Crystal & Symmetry & Method & Lowest optical phonon at the zone centre (negative if imaginary) [cm⁻¹] \\
\hline
hexagonal BaCaOSe & P6$_3$mc, hexagonal & DFT-HSE06 & 48.71 \\